First-principles data

| crystal | space group | system | theory | remark | result |
|---|---|---|---|---|---|
| MoSeTe | P6̄m2 | Cr dopant on a Mo site (CrMo) (next to 6 Se), 1 in 8 | rev-vdW-DF2 | doubtful | lattice constant a 3.408 Å; lattice constant c 13.49 Å; mean distance from the doped site to its 6 nearest neighbours 2.492 Å; change in volume per atom -0.831 % |
| molybdenite (MoS₂) | P6₃/mmc | neutral missing Mo atom (VMo), 24-atom cell, Mo-rich | PET-OMat-S+D3(BJ) (machine-learned potential) | - | defect formation energy 6.66 eV |
| TaVO₅ (tantalum vanadium oxide) | P2₁/m | (010)-oriented surface, 5.6 Å film | DFT (PBE) | - | ionization potential 6.91 eV |
| (110)-oriented zinc-blende HgTe surface | - | 4.7 Å film | PET-OMat-S+D3(BJ) (machine-learned potential) | - | surface energy 0.23 J/m² |
| CrPS₄ | C2/m | sheet, 1 layer | rev-vdW-DF2 | - | ionization potential 5.86 eV |
| HfSnS₄ (hafnium tin sulfide) | Imma | (110)-oriented surface, 7.7 Å film | HSE06@PBE | - | electron affinity 4.93 eV |
| Al₃GaSb₃Bi | Pmm2 | neutral Sb-on-Ga antisite defect (SbGa), 32-atom cell | r²SCAN+D4 | - | computed gap between filled and empty levels 0.066 eV |
| AlIn₅As₆ (aluminum indium arsenide) | Cm | (010)-oriented surface, 12.7 Å film | RPBE | - | ionization potential 4.77 eV |